Calculated properties

KLi3Ta4O12 (Im-3), Ge substituting for Ta, 1 in 8 by mTASK → net spin moment of the cell 1 μB, largest spin moment on one atom 0.127 μB
AgCa2P3Zn2 (P63/mmc), neutral silver monovacancy, supercell of 48 atoms by HSE06 (remark: doubtful) → net spin moment of the cell 0.000 μB, largest spin moment on one atom 0.064 μB
CsCuS (Cmcm), neutral Cu vacancy, 36-atom cell by PBEsol (remark: doubtful: the moment doesn't fit the electron count, so bands are partly filled on this k-mesh) → net spin moment of the cell 0.888 μB, largest spin moment on one atom 0.078 μB
Ga4GeSe7 (Pc), arsenic on the selenium site (site 2 of 7), 1 in every 28 substituted by r²SCAN → net spin moment of the cell 1 μB, largest spin moment on one atom 0.365 μB
Cl4GeMn (C2/m), neutral germanium antisite on the manganese site, supercell of 36 atoms by r2SCAN+rVV10 → net spin moment of the cell 25 μB, largest spin moment on one atom 4.532 μB
rhombohedral potassium niobate, manganese on the niobium site, 1 in every 7 substituted by PBEsol (remark: doubtful) → net spin moment of the cell 4.001 μB
Al3As2B3P4 (P3m1), neutral arsenic monovacancy (4-fold site), supercell of 48 atoms by HLE16 → net spin moment of the cell 1.003 μB, largest spin moment on one atom 0.444 μB
M'-YTaO4 (P2/c), Sc substituting for Ta, 1 in 4 by LDA → net spin moment of the cell 2 μB, largest spin moment on one atom 0.475 μB